Calculated properties

CaMg3GeN4 in Cm, C on N's site, site 2a at 0.14 0 0.54, in equilibrium with the phases into which the crystal would decompose by r2SCAN with HSE06 band edges -> formation energy with Fermi level in mid gap 4.22 eV
bismuth orthovanadate (BiVO4) in No. 60, Ni substituting for vanadium by r2SCAN with HSE06 band edges (remark: further charges may be stable) -> emission width at 300 K (hole capture at charge -3) 0.55 eV
ReGdB4 in No. 55, (010)-oriented surface, terminated by B over B and Gd by r2SCAN meta-GGA -> moment within spheres of topmost atoms (Gd) 6.98 μB
pseudocubic Si3P4 in No. 215, P interstitial, in the growth that favours it most by r2SCAN with HSE06 band edges (remark: further charges may be stable) -> formation energy with Fermi level in mid gap 2.54 eV
sapphire (aluminium oxide), pair made of F substituting for O and Ca substituting for Al by r2SCAN meta-GGA -> lowest energy found relative to the nearest pair (charge 0, 3.22 Å apart) 0.50 eV, lowest energy found relative to the nearest pair (charge 0, 3.43 Å apart) 0.55 eV, lowest energy found relative to the nearest pair (charge 0, 3.56 Å apart) 0.54 eV, lowest energy found relative to the nearest pair (charge 0, 3.86 Å apart) 0.42 eV, lowest energy found relative to the nearest pair (charge 0, 4.16 Å apart) 0.19 eV, lowest energy found relative to the nearest pair (charge 0, 4.33 Å apart) 0.44 eV
Ba2CaTeO6 in Fm-3m, Te vacancy by DD-RSH-CAM (remark: further charges may be stable) -> transition level above valence band (0/-2) 3.65 eV, transition level below conduction band (0/-2) 3.24 eV, transition level above valence band (-2/-5) 4.33 eV, transition level below conduction band (-2/-5) 2.56 eV, transition level above valence band (-5/-6) 4.80 eV, transition level below conduction band (-5/-6) 2.09 eV
Cu2YO4 in No. 88, (211)-oriented surface, terminated by O over YO2, from the bulk band edges by r2SCAN meta-GGA -> electron affinity 4.9 eV
ZnYPO in No. 166, Mg substituting for Y by r2SCAN with HSE06 band edges -> transition level above valence band (0/-1) 0.02 eV, transition level below conduction band (0/-1) 2.02 eV
yttrium metaphosphate (YP3O9) in No. 11, (10-1)-oriented surface, terminated by 2 O over 2 O (out of P2O2), O, 2 P (out of P2O2), PO, 2 O and 2 O by r2SCAN meta-GGA -> outer atoms move out from slab middle (O) 0.15 Å
stannite-type InZn2CuS4, In-site vacancy by r2SCAN with HSE06 band edges -> unpaired electrons (charge +2) 1, unpaired electrons (charge +1) 0.00, unpaired electrons (charge 0) 1, unpaired electrons (charge -1) 2, unpaired electrons (charge -2) 1, unpaired electrons (charge -3) 0.00
wurtzite gallium(III) nitride in No. 186, pair made of Be substituting for Ga and As substituting for N by r2SCAN meta-GGA (remark: As_N–Be_Ga(+4) can rearrange into a lower defect; As_N–Be_Ga(+4) has rearranged away from the named sites; As_N–Be_Ga(+4) may not be converged; As_N–Be_Ga can rearrange into a lower defect) -> transition level above valence band (+4/+2) -0.38 eV
FeCuSb in P4/nmm, (100) surface, ending in FeCuSb over FeCuSb by r2SCAN meta-GGA -> surface energy 1.1 J/m²
Ti2Ge3Si in Pmma, neutral Si vacancy, Si-rich by r2SCAN meta-GGA -> formation energy 0.4 eV
IGZO (InGaZnO4) in No. 10, pair made of Mg substituting for Zn and Ga on the Zn site, an ordered alloy by r2SCAN meta-GGA -> binding energy (positive if they attract) (Ga_Zn(+1) + Mg_Zn(0) → Ga_Zn–Mg_Zn(+1)) 0.01 eV
stannite SnCdAg2Se4, (103)-oriented surface, terminated by Ag over Se, from the bulk band edges by HSE06 hybrid DFT -> electron affinity 5.1 eV
M'-lutetium tantalate in No. 13, Cl substituting for O, site 4g at 0.25 0.08 0.59 by r2SCAN with HSE06 band edges (remark: further charges may be stable) -> zero phonon line (hole capture at charge 0) 4.84 eV, relaxation energy (hole capture at charge 0) 0.82 eV, mean phonon energy (hole capture at charge 0) 73 meV, lower bound on the Huang Rhys factor (hole capture at charge 0) 11.1, classical barrier to nonradiative capture (hole capture at charge 0) 4.96 eV, emission peak if radiative (hole capture at charge 0) 4.02 eV